First-principles data

anatase (titanium(IV) oxide), chlorine atom occupying an oxygen lattice site | r2SCAN with HSE06 band edges + a hydrogenic model with r2SCAN's band mass (remark: the host's gap is unsure; this method missed its lab check) | trap level Et − Ev (0/+1): 3.63 eV | trap depth Ec − Et (0/+1): 0.00 eV
gaseous CuCp(CNMe), name: (cyclopentadienyl)(methyl isocyanide)copper | ωB97M-V//ωB97X-D3(BJ) (remark: not checked against measurements; the ion is at best metastable) | vertical detachment energy of the anion: 1.06 eV
wurtzite AlN co-doped with Zn (16.7% of cation sites) and Hf (16.7% of cation sites), (0001) film, +1% biaxial strain, one Al32Zn8Hf8N48 SQS, single-domain | r2SCAN+rVV10 (remark: not checked against measurements) | e33: 2.40 C m⁻² | e31: -0.61 C m⁻² | e15: -0.23 C m⁻² | effective e31 of a clamped film: -1.82 C m⁻²
a shorted capacitor of polar (Pca21) ZrO2 (001) between SrO-ended SrVO3(001) electrodes, 8 cation planes thick, cubic perovskite SrVO3 strained to fit the film, abrupt single-domain model, polarization counted from cubic fluorite | PBEsol on r2SCAN+rVV10 geometries (remark: the same calculation in HSE06 missed its lab check; the electrode is strained by up to 6.3%; sensitive to spin) | Schottky barrier for electrons ΦBn (P away from the contact): 1.34 eV | n-type Schottky barrier with polarisation pointing towards the interface: 1.55 eV | depth of the valence-band maximum below the electrode Fermi level (P away from the interface): 2.50 eV | p-type SBH (polarization into the interface): 2.29 eV
the aqueous cleavage of the Si-H bond of Si(OSiH3)3-H (a cluster model of silicon's native oxide) by water (helped by ethylenediamine), 3 further explicit waters, etchant at 1 mol/L, associative path | ωB97M-V/SMD//B3LYP-D4 (remark: this method missed its lab check) | ΔE_elec of the reactant complex vs. separated reactants: -32.7 kJ mol⁻¹ | electronic energy of the first transition state (Si–O bond formation with hydrogen transfer) with respect to the isolated reactants: -1.6 kJ mol⁻¹ | ΔE_elec of the intermediate (adduct) vs. separated reactants: -53.0 kJ mol⁻¹ | electronic energy of the second transition state relative to the separated reactants (Si-H breaks and 2 H transfers): 4.1 kJ/mol | electronic energy of the exit-channel complex relative to the separated-reactant asymptote: -119.2 kJ mol⁻¹
amorphous multicomponent oxide with In, Ga and Zn cations in a mole ratio of 5:1:3, In atom (neighbours O at 2.07, 2.10, 2.12, 2.15 and 2.29 Å; nearest metal In at 3.21 Å; 3.31 Å from the defect) at an O vacancy holding one H (charge 0; as H on metal; the missing O was bonded to 2 In, 1 Ga and 1 Zn; nearest metals In at 2.0 Å, In at 2.0 Å, In at 2.6 Å, In at 3.3 Å and Ga at 3.5 Å) | HSE06 on r2SCAN geometries (remark: a learned potential made the glass; the structure isn't a minimum in HSE06; it may ionize in a larger cell; this form is never the stable one in HSE06) | s contribution to the local spin moment in the PAW sphere: 0.006 electrons | np↑ − np↓ within the atomic PAW sphere: 0.001 electrons | net spin of d character in the atom's projector augmented-wave sphere: 0.000 electrons
Br-substituted NbSi2(10-12) (Si-terminated, one Si → Br, site depth 0.4 Å), Br moves off-site on relaxation | r2SCAN+rVV10 on rescaled rev-vdW-DF2 geometries (remark: the same calculation in rev-vdW-DF2 missed its lab check on pure metals) | incorporation energy of Br in place of Si (Br supplied by gaseous HBr minus ½ H2, displaced atom going to crystalline Si): -1.34 eV | ΔE_seg (this site minus the equivalent site at 4.1 Å depth): -4.33 eV
amorphous HfO2 with 6.7 OH per nm², reaction O-[C5H13O2Si]* + Hf(OtBu)4 → O-Hf(OtBu)3* + [C5H13O2Si]OtBu* (Hf(OtBu)4 = tetrakis(tert-butoxo)hafnium) at a full inhibitor layer of trimethoxy(propyl)silane (bound by Si(nPr)(OMe)3 + H* → SiC5H13O2* + CH4O; 2.5 per nm²), 1.19 nm² cell, gas at 10 Pa | transition-state theory on r2SCAN+rVV10 (remark: not checked against measurements; a higher saddle may lie on the way; an unconfirmed saddle; crowded by its periodic images; one patch of a glass that a learned potential made; with estimated vibrations) | Arrhenius activation energy at 250 °C, relative to the adsorbed state: 2.99 eV | log10(ν / s⁻¹) of the reaction out of the adsorbed state at 250 °C: 8.8 | base-10 logarithm of the unimolecular rate constant from the adsorbed state in s⁻¹ at 250 °C: -20.0 | log10(r_fwd / s⁻¹) per site at 250 °C, reverse reaction neglected: -29.1
gas-phase dissociative electron attachment e⁻ + SnH3(SiMe3) → SnH2(SiMe3) + H⁻ | PBE0-D3(BJ)//ωB97X-D3(BJ) (remark: not checked against measurements) | thermodynamic energy threshold E_thr at 0 K: 2.42 eV
the reaction CHCO* → CHC* + O* on Ni(111) | rev-vdW-DF2 | C-O separation at the saddle point for the dissociating bond: 1.85 Å | imaginary frequency of the transition state (magnitude, rigid slab): 474 1/cm | q_Bader(ads) at the TS: -1.17 e | zero-point energy correction to the forward activation energy: -0.04 eV
α-quartz silicon(IV) oxide (P3_221, trigonal), complex of a germanium atom occupying a silicon lattice site and an arsenic atom occupying a silicon lattice site, charge -1, atom: O with 1 Ge at 1.72 Å and 1 As at 1.82 Å, 1.7 Å from the defect | PBEsol ΔSCF on r2SCAN geometries (remark: such values missed their lab check) | O 1s binding energy shift with respect to the pristine bulk: -2.00 eV
gas-phase reaction SiH2(NEt2)2 → SiH(NEt2)2 + H | r2SCAN-D4//PBE0-D3(BJ) | bond strength as the dissociation enthalpy at T = 298 K: 365.5 kJ mol⁻¹